Calculated properties

Compound  Space group  Case  Theory  Result  experiment
tetragonal SnO  -  -  r²SCAN+D3(BJ)  a-axis lattice constant 3.800 Å; lattice constant c 4.769 Å; ρ 6.496 g/cm³; average nearest-neighbor distance 2.221 Å; smallest first-neighbour distance of tin 2.221 Å; longest Sn–X distance (X = first-shell neighbor) 2.221 Å  a = 3.796 Å (litharge type (B10)), density 6.4465 g/cm³ (273 K, specific gravity, calcined at 300 C)
Fe2Co3Ni3  P4mm  -  PBEsol  a-axis lattice constant 3.485 Å; lattice constant c 6.954 Å; ρ 9.136 g/cm³; average nearest-neighbor distance 2.452 Å; smallest first-neighbour distance of nickel 2.458 Å; longest Ni–X distance (X = first-shell neighbor) 2.483 Å  -
Sn2Co2MgS2  C2/m, monoclinic  ε_biax = -1.5% in the (001) plane  PBE  a-axis lattice constant 9.276 Å; unit-cell parameter b 5.590 Å; lattice constant c 5.596 Å; ρ 6.056 g/cm³; average nearest-neighbor distance 2.405 Å; smallest first-neighbour distance of tin 2.708 Å  -
ordered Ta0.5Nb0.5N  P-3m1, trigonal  P-3m1 site ordering, fraction of unlike pairs = 25%  PBEsol  a-axis lattice constant 2.951 Å; lattice constant c 11.06 Å; ρ 12.02 g/cm³; average nearest-neighbor distance 2.189 Å  -
ordered Sn0.5Ge0.5O2  P21/c, monoclinic  ε_biax = -0.5% in the (001) plane  PBEsol  a-axis lattice constant 5.447 Å; unit-cell parameter b 4.613 Å; lattice constant c 5.500 Å; ρ 6.612 g/cm³; average nearest-neighbor distance 1.917 Å; smallest first-neighbour distance of germanium 1.865 Å  -
ordered FeGe0.25Si0.75  R3, rhombohedral  ε_biax = +2% in the (0001) plane  PBEsol  a-axis lattice constant 6.425 Å; lattice constant c 7.689 Å; ρ 6.891 g/cm³; average nearest-neighbor distance 2.302 Å; smallest first-neighbour distance of iron 2.302 Å; longest Fe–X distance (X = first-shell neighbor) 2.801 Å  -
ordered AlTe0.5Se0.25S0.25  P3m1, trigonal  P = 1 GPa  PBE+D3(BJ)  a-axis lattice constant 3.835 Å; lattice constant c 16.14 Å; ρ 3.829 g/cm³; average nearest-neighbor distance 2.505 Å; smallest first-neighbour distance of tellurium 2.614 Å; longest Te–X distance (X = first-shell neighbor) 2.614 Å  -
NbTiO4  I-4m2, tetragonal  -  PBEsol  a-axis lattice constant 3.902 Å; lattice constant c 9.564 Å; ρ 4.670 g/cm³; average nearest-neighbor distance 1.988 Å  -
Ti3Nb2Ru5  P2/m  -0.8% uniaxial strain along [100]  r²SCAN  a-axis lattice constant 6.877 Å; unit-cell parameter b 3.104 Å; lattice constant c 6.995 Å; ρ 9.285 g/cm³; average nearest-neighbor distance 2.664 Å; smallest first-neighbour distance of titanium 2.648 Å  -
CoIrMn2Ge2  P-6m2, hexagonal  ε_biax = +1% in the (0001) plane  PBEsol  a-axis lattice constant 4.190 Å; lattice constant c 5.142 Å; ρ 10.75 g/cm³; average nearest-neighbor distance 2.442 Å; smallest first-neighbour distance of manganese 2.487 Å; longest Mn–X distance (X = first-shell neighbor) 2.759 Å  -
hexagonal Co2Ge  P63/mmc, hexagonal  P = 4 GPa  PBE  a-axis lattice constant 3.977 Å; lattice constant c 4.968 Å; ρ 9.294 g/cm³; average nearest-neighbor distance 2.359 Å; smallest first-neighbour distance of cobalt 2.296 Å; longest Co–X distance (X = first-shell neighbor) 2.611 Å  Co2Ge (NiAs type, P63/mmc) at ambient pressure: a = 3.93, c = 5 Å (composition may deviate from nominal); Co2Ge (hexagonal, P63/mmc) at ambient pressure: density 8.91 g/cm³
K2In2Cr2O7  P-3m1  -  PBE+U  a-axis lattice constant 6.218 Å; lattice constant c 9.644 Å  -